PBE run on monoclinic As8 Ge1 K4 Na4 Si3 (C2, #5) finished: enthalpy of mixing ΔH_mix from the Ima2 end members KNaGeAs2 and KNaSiAs2 = 0.532 meV/atom
PBEsol run on monoclinic As8 Ge3 K4 Na4 Si1 (C2, #5) (remark: doubtful: it includes the strain energy of another functional's geometry) finished: enthalpy of mixing ΔH_mix from the Ima2 end members KNaGeAs2 and KNaSiAs2 = 0.562 meV/atom